Formula	Space group	System	Theory	Calculated VBM–CBM gap [eV]
La2Ru2Ga2C	-	(100)-oriented film, thickness ≈ 13 Å, indices referred to the ordered cell, Si substituted for the outermost Ga	HSE06 hybrid DFT	0.0
NbAlCo2	I-4m2	-	DFT (PBEsol)	0.0
Cs2AgAuCl6(100) surface	I4/mmm	3.6 Å thick film	HSE06 hybrid DFT	2.5
In2GaTe2Se(100) surface	I4mm	6.3 Å thick film	HSE06 hybrid DFT	0.0